{"compound": "Y4SnSbS2", "space_group": "P2/m", "method": "PET-OMat-S (machine-learned potential)", "volume [Å³ per atom]": 25.5}
{"compound": "PtNi2", "space_group": "C2/m", "system": "cobalt substituting for nickel (next to 8 Ni and 4 Pt), substitution level 1/24", "method": "DFT (r2SCAN)", "density of states within about 0.4 eV of the Fermi level [states/eV per atom]": 1.051, "spin polarisation near the Fermi level [%]": -68.70, "net spin moment of the cell [μB]": 26.09, "largest spin moment on one atom [μB]": 2.125}
{"compound": "MgPdGa", "system": "(10-10)-cut slab, thickness t ≈ 8 Å (ordered-cell indices), Al substitution at the outermost Ga sites", "method": "hybrid DFT (HSE06)", "work function [eV]": 4.26}
{"compound": "FrAgSnCl6", "space_group": "P312", "method": "HISS", "bulk modulus [GPa]": 13}